DFT results

HSE gives InAg2Sb (R-3m) (remark: doubtful: it relaxed to a cell whose proportions differ from the given one's by over 8%; without LO-TO splitting) a highest phonon wavenumber at q = 0 (without LO–TO splitting) of 114 cm-1. HISS+SOC gives Nb4CN3 (Pm) a theoretical energy gap of 0.0 eV. GGA-PBEsol predicts that Mg2HgO3 (P42/mmc) has an average volume per atom of 17 Å³ per atom. BEEF-vdW gives Sc4PAsSb2 (P2/m) a DOS near EF (about ±0.4 eV) of 0.251 states/eV per atom. SevenNet-l3i5 (machine-learned potential) predicts that LaCuGa (C2/m) has an enthalpy of formation of -0.4 eV atom⁻¹. PET-OMAD-S (machine-learned potential) predicts that Mg4RhAu (P4/mmm) has an average volume per atom of 17 Å³ per atom. MVS gives Li3Ga (Fm-3m) (-3.6% equibiaxial strain in (110)) a DOS near EF (about ±0.2 eV) of 0.353 states/eV per atom and a mean Fermi velocity ⟨vF⟩ of 8.925 10⁵ m/s. HSE gives TaCo2Ga (Fm-3m) (-1.2% biaxial strain in the (001) plane) a magnetic moment per atom of 0.5 μB per atom. evGW0@r2SCAN gives K3In2I5 (C2/m) a theoretical energy gap of 3.8 eV. HSE gives NaAlPb2O6 (R3) (using the NaFePb2O6 cell parameters) a theoretical energy gap of 1.1 eV. PET-OMat-S (machine-learned potential) predicts that RuCu (P4mm) has a Voigt–Reuss–Hill shear modulus of 85.22 GPa, a Hill-averaged Young's modulus of 222.5 GPa, a C11 of 315.4 GPa, a C12 of 125.4 GPa, a C13 of 160.0 GPa and a C33 of 213.8 GPa. rMS-RPBEl predicts that PdNiGe (P4/nmm) (-1% strain applied along the [001] axis) has an average volume per atom of 13 Å³ per atom.